With DFT (r2SCAN), we obtain for Ar_i migration in wolfram in #229 (highest saddle point along the three-dimensional migration path, Ar with 5 W in its first coordination shell) a d_min(Ar-W) of 2.16 Å, a shortest distance from Ar to any W site of the undistorted host lattice of 1.61 Å and an argon hopping distance of 1.12 Å.